Q: What does GW (G0W0 from r2SCAN) give for skutterudite Sn3Ir2Se3?
A: The theoretical least direct gap is 1.13 eV, the quasiparticle weight at valence top is 0.77, the quasiparticle weight at conduction bottom is 0.76, the theoretical band gap with spin-orbit coupling is 1.15 eV and the theoretical least direct gap with spin-orbit coupling is 1.15 eV.

Q: What does DFT-HSE06 give for trigonal BaUHfS6 in No. 163?
A: The theoretical least direct gap is 2.30 eV, the theoretical band gap with spin-orbit coupling is 1.98 eV and the theoretical least direct gap with spin-orbit coupling is 1.98 eV.

Q: What does DFT-HSE06 give for monoclinic Y3CuSe6 in No. 11?
A: The theoretical least direct gap is 1.47 eV and the theoretical band gap with spin-orbit coupling is 1.46 eV.

Task: estimate the DFT-HSE06 result for tetragonal CrHfTaO6 in No. 102.
Answer: theoretical least direct gap 4.27 eV and theoretical band gap with spin-orbit coupling 4.10 eV

Q: What does DFT-HSE06 give for monoclinic Sr2TiO(AsO4)2 in No. 9?
A: The theoretical least direct gap is 4.82 eV and the theoretical band gap with spin-orbit coupling is 4.80 eV.

Task: estimate the DFT-HSE06 result for C2H6N10 in P-1.
Answer: theoretical least direct gap 5.74 eV and theoretical band gap with spin-orbit coupling 5.70 eV

Q: What does DFT-HSE06 give for monoclinic Ho4TiO4Se4 in No. 12 (remark: 4f levels left out)?
A: The theoretical least direct gap is 1.22 eV.

Task: estimate the DFT-HSE06 result for orthorhombic AcMg2NbN4 in No. 31.
Answer: theoretical least direct gap 3.28 eV, theoretical band gap with spin-orbit coupling 2.98 eV and theoretical least direct gap with spin-orbit coupling 3.16 eV

Task: estimate the DFT-HSE06 result for triclinic TlMnGe2Cl8 in No. 2.
Answer: theoretical least direct gap 1.58 eV and theoretical band gap with spin-orbit coupling 1.57 eV

Q: What does DFT-HSE06 give for monoclinic C9H13N3OSSn in No. 4?
A: The theoretical least direct gap is 3.06 eV, the theoretical band gap with spin-orbit coupling is 3.03 eV and the theoretical least direct gap with spin-orbit coupling is 3.06 eV.

Task: estimate the DFT-r2SCAN result for monoclinic Ba2AlAmO5 in No. 4.
Answer: theoretical least direct gap 0.66 eV and theoretical band gap with spin-orbit coupling 0.39 eV

Task: estimate the DFT-HSE06 result for rhombohedral GaVF6 in No. 148.
Answer: theoretical least direct gap 3.78 eV